Calculated properties

Formula & Symmetry & Theory & Remark & Result \\
\hline
K3P11 & Pbcn & r2SCAN+rVV10 & - & average Bader volume of K 22.5 Å3; average Bader volume of P 27.4 Å3 \\
CrTi$_3$Te$_6$ & R$\bar{3}$ & r2SCAN & - & compression modulus 44 GPa \\
Mg3Zr12Ti & P4/mmm & r2SCAN & - & unscreened intraband plasma energy 2.50 eV; minimum Drude plasma frequency over polarization directions 2.12 eV; lowest-energy plasmon 15.88 eV; plasmonic figure of merit −ε′/ε″ at 633 nm 0.28; opaque-surface solar absorptance α$_{sol}$ 37 %; visible light transmittance of a 10 nm film 23 % \\
PdCu$_3$Au$_7$ & P3m1 & r2SCAN & - & Re ε$_r$ at 633 nm wavelength -9.0; ε″(633 nm) 12 \\
Ba$_2$SiSe$_4$ & P2$_1$/m & HSE06 & - & computed E$_{gap}$ 3.3 eV \\
BaIrCuZn & R3m & r2SCAN & - & occupation n_3d per Zn atom 10; occupied Zn 3d band center relative to the Fermi level -7.22 eV \\
Rb$_2$Ga(IO$_3$)$_6$ & R$\bar{3}$ & HSE06 & - & computed energy gap for one spin direction 4.76 eV \\
C17H17ClN2O2 & Pc & r2SCAN+rVV10 & - & conduction-band effective mass 32.00 m_0 \\
CaRhZn2Ga & Imm2 & r2SCAN & - & plasma frequency ω$_p$ 4.73 eV; v$_F$,rms 5.58 ×10⁵ m/s; electrical resistivity times electron MFP 12.9 ×10⁻¹⁶ Ω m²; lowest plasma frequency ω$_p$ 4.44 eV; ω$_p$,max 4.95 eV; ρλ product along the best axis 11.8 ×10⁻¹⁶ Ω m² \\
SmCrS3 & Pnma & HSE06 & 4f levels left out & computed direct gap E$_g$^dir 1.06 eV \\
SrLaNiTaO6 & F-43m & r2SCAN+U & - & V/N 13 Å3/atom \\
Cs$_3$SmEr$_2$S$_6$ & C2/m & r2SCAN+rVV10 & - & average partial charge on cesium by Bader partitioning 0.79 e; average partial charge on samarium by Bader partitioning 1.96 e; average partial charge on erbium by Bader partitioning 1.98 e; average partial charge on sulfur by Bader partitioning -1.38 e \\
Rb$_2$MnHf$_2$Se$_6$ & C2/m & r2SCAN+rVV10 & - & formation energy -1.5 eV per atom \\
Rh$_3$PtGe$_2$ & Pmc2$_1$ & r2SCAN & - & modulus of elasticity in shear 63.8 GPa; elastic modulus 174 GPa; Poisson's ratio σ 0.37; density ρ 12.6 g/cm3; bulk modulus under hydrostatic loading 213 GPa; universal anisotropy 0.45 \\
ScMnSb$_2$ & P4/nmm & r2SCAN & - & principal component of the electric field gradient at the scandium site -1.22 ×10²¹ V/m²; quadrupole asymmetry parameter for scandium 0.00; Sc quadrupolar coupling constant C$_Q$ (absolute value) 6.52 MHz; max. NQR freq. (Sc) 1.40 MHz; principal component of the electric field gradient at the manganese site -0.41 ×10²¹ V/m²; quadrupole asymmetry parameter for manganese 0.00 \\
Sr3Ir2Ge3 & Cmcm & r2SCAN & - & average Bader volume of Sr 19.7 Å3; average Bader volume of Ir 27.9 Å3; average Bader volume of Ge 25.4 Å3 \\